First-principles data

crystal & system & method & remark & isotropic HFCC of ²⁹Si [MHz] & ²⁹Si dipolar hyperfine coupling T (A∥ = a$_{iso}$ + 2T) [MHz] \\
\hline
silicon & Nb interstitial, charge +1, spin 1, about C3v symmetry, nucleus: Si with 4 Si at 2.35 to 2.36 Å, 5.95 Å from the atom with the most spin, mean of 6 alike & DFT-HSE06 & sensitive to the k-mesh; the isotropic part lacks core polarization & -3.42 & -0.47 \\